Relaxed structures from a DFT study of Ga on Si's site next to interstitial Cr in Si (Fd-3m)

They can include metastable forms and reference structures, such as a clean host or a free molecule. Learned potentials proposed many of the starting structures, and made any amorphous part.

A periodic cell (CrGaSi511, net moment 5 μB), relaxed in r2SCAN:
513
Lattice="21.7769 0 0 0 0 21.7769 0 -21.7769 0" pbc="T T T"
Si 2.722 -19.054 0
Si 8.166 -19.054 0
Si 19.056 -19.053 -0.002
Si 0 -16.332 -0.001
Si 5.444 -16.332 0
Si 16.333 -16.331 -0.001
Si 2.721 -13.611 -0.001
Si 8.166 -13.61 -0.001
Si 13.612 -13.608 -0.002
Si 19.055 -13.61 -0.001
Si -0.001 -10.888 -0.001
Si 10.888 -10.888 -0.001
Si 16.333 -10.887 -0.001
Si 13.61 -8.165 0
Si 19.053 -8.166 -0.001
Si 10.889 -5.443 -0.001
Si 16.332 -5.443 0
Si 8.167 -2.721 0
Si 13.611 -2.721 -0.001
Si 19.054 -2.722 -0.001
Si -0.001 0.001 -0.001
Si 5.444 0.002 -0.001
Si 10.889 0.001 0
Si 9.528 -17.679 1.346
Si 14.986 -1.36 1.346
Si 1.36 -20.415 1.361
Si 6.807 -20.418 1.363
Si 12.252 -20.412 1.356
Si 17.696 -20.414 1.358
Si 4.084 -17.694 1.362
Si 14.972 -17.692 1.36
Si 20.416 -17.692 1.36
Si 1.361 -14.972 1.36
Si 6.805 -14.971 1.361
Si 12.25 -14.968 1.358
Si 17.694 -14.971 1.36
Si 4.082 -12.25 1.359
Si 9.527 -12.249 1.36
Si 14.972 -12.248 1.36
Si 20.415 -12.249 1.36
Si 1.36 -9.528 1.36
Si 6.805 -9.533 1.355
Si 12.249 -9.527 1.361
Si 17.693 -9.527 1.36
Si 4.081 -6.806 1.357
Si 9.527 -6.812 1.352
Si 14.97 -6.804 1.361
Si 20.414 -6.806 1.359
Si 1.355 -4.082 1.355
Si 6.804 -4.084 1.358
Si 12.246 -4.08 1.363
Si 17.693 -4.083 1.361
Si 4.075 -1.361 1.353
Si 9.527 -1.36 1.362
Si 20.415 -1.36 1.36
Si 13.632 -21.774 2.7
Si -0.001 -19.054 2.721
Si 5.446 -19.055 2.722
Si 16.336 -19.052 2.719
Si 10.89 -19.032 2.7
Si 2.722 -16.333 2.721
Si 8.166 -16.332 2.721
Si 13.612 -16.328 2.719
Si 19.056 -16.331 2.72
Si 0 -13.611 2.721
Si 5.443 -13.61 2.721
Si 10.889 -13.61 2.721
Si 16.333 -13.608 2.72
Si 2.72 -10.89 2.719
Si 8.166 -10.889 2.721
Si 13.611 -10.888 2.721
Si 19.054 -10.888 2.721
Si 5.44 -8.176 2.712
Si 10.889 -8.166 2.721
Si 16.332 -8.165 2.721
Si 21.774 -8.167 2.72
Si 8.17 -5.45 2.71
Si 2.712 -5.447 2.712
Si 13.61 -5.442 2.722
Si 19.054 -5.444 2.721
Si -0.001 -2.721 2.721
Si 5.437 -2.718 2.71
Si 10.886 -2.719 2.726
Si 16.332 -2.721 2.721
Si 2.722 0.001 2.721
Si 8.168 -0.001 2.726
Si 19.054 0.001 2.721
Si 4.083 -20.416 4.083
Si 9.535 -20.388 4.055
Si 14.976 -20.412 4.079
Si 20.415 -20.415 4.082
Si 1.36 -17.693 4.082
Si 6.807 -17.696 4.085
Si 12.252 -17.689 4.079
Si 17.696 -17.691 4.081
Si 4.083 -14.971 4.082
Si 9.528 -14.972 4.082
Si 14.973 -14.968 4.081
Si 20.416 -14.971 4.082
Si 1.36 -12.25 4.082
Si 6.805 -12.25 4.082
Si 12.25 -12.249 4.082
Si 17.694 -12.248 4.082
Si 4.081 -9.531 4.081
Si 9.528 -9.527 4.082
Si 14.971 -9.527 4.082
Si 20.414 -9.528 4.082
Si 1.356 -6.807 4.081
Si 6.81 -6.82 4.065
Si 12.249 -6.804 4.083
Si 17.693 -6.805 4.082
Si 4.067 -4.078 4.065
Si 9.517 -4.092 4.079
Si 14.968 -4.08 4.085
Si 20.414 -4.082 4.082
Si 1.36 -1.36 4.082
Si 6.796 -1.37 4.079
Si 12.277 -1.352 4.055
Si 17.693 -1.36 4.082
Si 5.449 -21.774 5.442
Si 10.967 -21.697 5.365
Si 2.722 -19.053 5.443
Si 8.168 -19.059 5.446
Si 19.054 -19.054 5.443
Si 13.632 -19.032 5.442
Si -0.001 -16.332 5.443
Si 5.444 -16.332 5.443
Si 10.889 -16.332 5.443
Si 16.342 -16.322 5.442
Si 2.721 -13.61 5.443
Si 8.166 -13.611 5.443
Si 13.611 -13.61 5.443
Si 19.056 -13.608 5.443
Si 5.443 -10.89 5.443
Si 10.889 -10.889 5.443
Si 16.333 -10.888 5.443
Si 21.772 -10.892 5.442
Si 2.707 -8.18 5.439
Si 8.166 -8.168 5.444
Si 13.611 -8.166 5.443
Si 19.054 -8.166 5.443
Si 5.387 -5.501 5.399
Si 10.89 -5.439 5.442
Si 16.333 -5.444 5.443
Si 21.775 -5.444 5.443
Si 2.72 -2.722 5.444
Si 8.148 -2.739 5.421
Si 13.605 -2.719 5.446
Si 19.054 -2.721 5.443
Si -0.001 0.001 5.443
Si 16.332 0.001 5.443
Si 6.735 -4.153 6.731
Ga 9.624 -1.263 6.708
Si 1.36 -20.414 6.804
Si 6.796 -20.411 6.815
Si 12.276 -20.388 6.797
Si 17.693 -20.415 6.804
Si 4.075 -17.685 6.805
Si 9.527 -17.694 6.804
Si 14.986 -17.679 6.804
Si 20.415 -17.693 6.804
Si 1.357 -14.968 6.804
Si 6.805 -14.972 6.805
Si 12.25 -14.972 6.804
Si 17.698 -14.966 6.805
Si 4.082 -12.25 6.805
Si 9.527 -12.25 6.804
Si 14.972 -12.249 6.804
Si 20.414 -12.25 6.805
Si 1.352 -9.535 6.806
Si 6.805 -9.529 6.804
Si 12.25 -9.527 6.804
Si 17.696 -9.53 6.804
Si 4.059 -6.829 6.81
Si 9.532 -6.803 6.8
Si 14.979 -6.812 6.805
Si 20.414 -6.805 6.805
Si 1.358 -4.083 6.804
Si 12.253 -4.092 6.814
Si 17.693 -4.083 6.805
Si 4.085 -1.355 6.8
Si 14.97 -1.36 6.804
Si 20.414 -1.36 6.804
Si 8.148 -21.753 8.184
Si -0.001 -19.054 8.166
Si 10.886 -19.059 8.164
Si 16.332 -19.054 8.166
Si 5.437 -19.042 8.162
Si 2.717 -16.326 8.166
Si 8.167 -16.332 8.165
Si 13.611 -16.332 8.166
Si 19.054 -16.332 8.166
Si -0.002 -13.609 8.166
Si 5.444 -13.61 8.165
Si 10.889 -13.611 8.166
Si 16.333 -13.61 8.166
Si 2.721 -10.89 8.166
Si 8.166 -10.89 8.166
Si 13.611 -10.889 8.166
Si 19.056 -10.89 8.166
Si 5.443 -8.17 8.166
Si 10.888 -8.168 8.166
Si 16.338 -8.171 8.166
Si 21.775 -8.167 8.166
Si 8.166 -5.454 8.166
Si 13.622 -5.45 8.162
Si 2.717 -5.444 8.166
Si 19.054 -5.444 8.166
Si 5.433 -2.722 8.166
Cr 8.179 -2.707 8.152
Si 10.911 -2.739 8.183
Si 16.332 -2.721 8.165
Si 21.775 -2.721 8.166
Si 2.72 0 8.166
Si 13.605 -0.001 8.163
Si 19.054 0.001 8.166
Si 4.067 -20.398 9.522
Si 9.517 -20.411 9.536
Si 14.968 -20.418 9.525
Si 20.414 -20.415 9.527
Si 1.355 -17.687 9.527
Si 6.804 -17.69 9.528
Si 12.246 -17.696 9.525
Si 17.693 -17.694 9.527
Si 4.081 -14.97 9.527
Si 9.527 -14.972 9.527
Si 14.971 -14.971 9.527
Si 20.414 -14.97 9.527
Si 6.805 -12.25 9.527
Si 17.694 -12.25 9.527
Si 1.36 -12.249 9.528
Si 12.25 -12.25 9.527
Si 4.082 -9.529 9.528
Si 9.528 -9.529 9.527
Si 14.977 -9.533 9.527
Si 20.415 -9.528 9.528
Si 1.358 -6.806 9.528
Si 6.801 -6.805 9.531
Si 12.267 -6.82 9.522
Si 17.695 -6.806 9.528
Si 4.082 -4.086 9.531
Si 14.974 -4.084 9.528
Si 20.414 -4.083 9.527
Si 1.358 -1.36 9.527
Si 12.253 -1.37 9.536
Si 17.693 -1.36 9.527
Si 9.6 -4.152 9.596
Si 6.735 -1.286 9.597
Si 10.89 -21.774 10.883
Si 5.387 -21.732 10.945
Si 13.609 -19.055 10.886
Si 19.054 -19.053 10.889
Si 2.712 -19.045 10.892
Si 8.17 -19.042 10.895
Si 5.443 -16.33 10.888
Si 10.889 -16.332 10.888
Si 16.332 -16.332 10.888
Si 21.773 -16.329 10.889
Si 2.721 -13.61 10.889
Si 8.166 -13.61 10.888
Si 13.611 -13.61 10.889
Si 19.054 -13.61 10.889
Si -0.001 -10.888 10.888
Si 5.443 -10.89 10.889
Si 10.889 -10.89 10.889
Si 16.335 -10.891 10.89
Si 2.72 -8.167 10.888
Si 8.166 -8.17 10.888
Si 13.62 -8.175 10.892
Si 19.055 -8.167 10.889
Si 10.932 -5.5 10.945
Si 5.441 -5.447 10.891
Si 16.335 -5.444 10.888
Si 21.774 -5.444 10.889
Si 2.717 -2.721 10.888
Si 8.166 -2.722 10.899
Si 13.622 -2.718 10.894
Si 19.054 -2.721 10.888
Si 16.333 0.002 10.888
Si 21.775 0.001 10.889
Si 12.249 -20.416 12.248
Si 17.693 -20.415 12.249
Si 14.97 -17.694 12.248
Si 20.414 -17.692 12.25
Si 1.359 -14.97 12.25
Si 12.25 -14.971 12.249
Si 17.693 -14.972 12.249
Si 14.972 -12.25 12.25
Si 9.527 -12.25 12.25
Si 20.415 -12.249 12.249
Si 1.36 -9.528 12.25
Si 17.694 -9.528 12.25
Si 6.801 -4.086 12.249
Si 9.532 -1.355 12.247
Si 20.414 -1.36 12.25
Si 1.356 -20.413 12.251
Si 6.81 -20.398 12.265
Si 4.081 -17.689 12.25
Si 9.527 -17.685 12.257
Si 6.804 -14.97 12.25
Si 4.081 -12.249 12.25
Si 6.803 -9.529 12.25
Si 12.251 -9.531 12.251
Si 4.08 -6.807 12.252
Si 9.522 -6.828 12.273
Si 14.975 -6.806 12.25
Si 20.415 -6.806 12.25
Si 1.358 -4.084 12.25
Si 12.266 -4.077 12.264
Si 17.695 -4.083 12.25
Si 4.059 -1.366 12.273
Si 14.979 -1.361 12.256
Si 2.707 -21.772 13.625
Si 10.888 -19.053 13.61
Si 16.332 -19.054 13.61
Si 21.774 -19.052 13.612
Si 5.44 -19.045 13.62
Si 2.72 -16.33 13.612
Si 8.166 -16.326 13.615
Si 13.61 -16.332 13.61
Si 19.053 -16.331 13.611
Si -0.001 -13.609 13.611
Si 5.443 -13.609 13.611
Si 10.889 -13.61 13.611
Si 16.333 -13.611 13.611
Si 2.721 -10.888 13.611
Si 8.166 -10.89 13.611
Si 13.612 -10.89 13.612
Si 19.055 -10.888 13.611
Si -0.001 -8.166 13.611
Si 5.444 -8.167 13.611
Si 10.892 -8.18 13.625
Si 16.334 -8.167 13.611
Si 2.72 -5.444 13.611
Si 8.166 -5.444 13.615
Si 13.62 -5.447 13.62
Si 19.055 -5.444 13.611
Si 5.443 -2.721 13.615
Si 10.887 -2.722 13.612
Si 16.338 -2.722 13.615
Si 21.775 -2.721 13.611
Si 8.165 0 13.612
Si 13.611 0.001 13.61
Si 19.054 0.001 13.611
Si 4.081 -20.413 14.976
Si 9.528 -20.414 14.972
Si 14.971 -20.415 14.972
Si 20.414 -20.415 14.972
Si 1.36 -17.692 14.972
Si 6.805 -17.687 14.977
Si 12.249 -17.693 14.972
Si 17.693 -17.693 14.971
Si 4.082 -14.97 14.972
Si 9.527 -14.968 14.975
Si 14.971 -14.972 14.971
Si 20.415 -14.971 14.972
Si 12.25 -12.25 14.972
Si 1.36 -12.249 14.972
Si 6.804 -12.249 14.972
Si 17.693 -12.249 14.972
Si 4.082 -9.528 14.972
Si 9.526 -9.535 14.979
Si 14.972 -9.528 14.972
Si 20.415 -9.527 14.972
Si 1.36 -6.805 14.972
Si 6.803 -6.806 14.974
Si 12.251 -6.807 14.976
Si 17.694 -6.806 14.972
Si 4.082 -4.084 14.974
Si 9.527 -4.083 14.974
Si 14.977 -4.082 14.977
Si 20.415 -4.083 14.972
Si 1.352 -1.361 14.98
Si 6.805 -1.36 14.974
Si 12.25 -1.36 14.972
Si 17.696 -1.36 14.974
Si 21.772 -21.775 16.336
Si 2.72 -19.052 16.335
Si 8.166 -19.053 16.333
Si 13.611 -19.054 16.332
Si 19.054 -19.053 16.332
Si -0.001 -16.331 16.333
Si 5.442 -16.329 16.336
Si 10.888 -16.332 16.332
Si 16.333 -16.332 16.332
Si 2.721 -13.609 16.333
Si 8.166 -13.609 16.334
Si 13.611 -13.611 16.332
Si 19.054 -13.61 16.332
Si -0.001 -10.888 16.333
Si 5.443 -10.888 16.333
Si 10.89 -10.892 16.336
Si 16.333 -10.888 16.333
Si 2.721 -8.166 16.332
Si 8.166 -8.167 16.334
Si 13.612 -8.167 16.335
Si 19.055 -8.166 16.333
Si -0.001 -5.444 16.333
Si 5.443 -5.444 16.335
Si 10.889 -5.444 16.334
Si 16.335 -5.445 16.336
Si 2.721 -2.721 16.334
Si 8.166 -2.721 16.334
Si 13.611 -2.721 16.333
Si 19.055 -2.722 16.334
Si 5.443 0.002 16.334
Si 10.888 0.001 16.333
Si 16.333 0.001 16.332
Si 1.36 -20.415 17.695
Si 6.805 -20.415 17.694
Si 12.25 -20.415 17.694
Si 17.694 -20.415 17.693
Si 4.082 -17.692 17.695
Si 9.527 -17.693 17.694
Si 14.972 -17.692 17.692
Si 20.415 -17.693 17.694
Si 1.36 -14.971 17.694
Si 6.804 -14.97 17.695
Si 12.25 -14.971 17.693
Si 17.693 -14.971 17.693
Si 4.082 -12.249 17.694
Si 9.527 -12.25 17.694
Si 14.971 -12.249 17.694
Si 20.415 -12.249 17.694
Si 1.36 -9.527 17.693
Si 6.804 -9.528 17.694
Si 12.25 -9.528 17.695
Si 17.693 -9.527 17.694
Si 4.081 -6.806 17.694
Si 9.527 -6.805 17.694
Si 14.972 -6.806 17.695
Si 20.415 -6.805 17.694
Si 1.36 -4.083 17.694
Si 6.805 -4.083 17.695
Si 12.25 -4.082 17.694
Si 17.694 -4.083 17.695
Si 4.082 -1.36 17.694
Si 9.527 -1.36 17.694
Si 14.972 -1.36 17.694
Si 20.414 -1.361 17.694
Si 0 -19.053 19.055
Si 5.443 -19.053 19.054
Si 10.888 -19.053 19.054
Si 16.333 -19.053 19.053
Si 2.721 -16.331 19.055
Si 8.166 -16.332 19.054
Si 13.612 -16.331 19.053
Si 19.055 -16.332 19.054
Si -0.001 -13.61 19.054
Si 5.443 -13.61 19.055
Si 10.889 -13.608 19.052
Si 16.333 -13.61 19.054
Si 2.721 -10.888 19.054
Si 8.166 -10.889 19.053
Si 13.611 -10.888 19.055
Si 19.054 -10.888 19.054
Si -0.001 -8.166 19.054
Si 5.443 -8.167 19.054
Si 10.889 -8.166 19.055
Si 16.333 -8.166 19.055
Si 2.721 -5.444 19.054
Si 8.166 -5.444 19.055
Si 13.611 -5.444 19.054
Si 19.054 -5.444 19.055
Si -0.002 -2.722 19.053
Si 5.444 -2.721 19.055
Si 10.889 -2.721 19.055
Si 16.333 -2.722 19.054
Si 2.721 0.001 19.055
Si 8.166 0.001 19.055
Si 13.611 0.001 19.054
Si 19.056 0.002 19.052
Si 4.083 -20.415 20.415
Si 9.527 -20.415 20.416
Si 14.973 -20.414 20.413
Si 20.416 -20.415 20.415
Si 1.361 -17.693 20.416
Si 6.805 -17.694 20.416
Si 12.25 -17.691 20.413
Si 17.694 -17.693 20.415
Si 4.083 -14.972 20.416
Si 9.527 -14.966 20.41
Si 14.972 -14.971 20.415
Si 20.415 -14.971 20.415
Si 6.805 -12.25 20.414
Si 1.36 -12.249 20.415
Si 12.25 -12.248 20.415
Si 17.693 -12.249 20.415
Si 4.082 -9.528 20.414
Si 9.527 -9.53 20.412
Si 14.971 -9.526 20.416
Si 20.415 -9.527 20.415
Si 1.359 -6.806 20.415
Si 6.804 -6.806 20.414
Si 12.25 -6.805 20.415
Si 17.693 -6.805 20.416
Si 4.081 -4.083 20.414
Si 9.527 -4.082 20.416
Si 14.971 -4.083 20.415
Si 20.414 -4.083 20.414
Si 1.357 -1.36 20.412
Si 6.805 -1.36 20.416
Si 12.25 -1.36 20.416
Si 17.698 -1.361 20.41
Si 16.342 -21.774 21.767
Si 13.612 -19.052 21.773
Si 10.89 -16.322 21.767
Si 5.442 -10.891 21.773
Si 2.72 -8.167 21.775
Si 8.166 -8.171 21.771
Si 5.443 -5.444 21.774
Si 21.773 -5.445 21.773
Si 2.717 -2.722 21.771
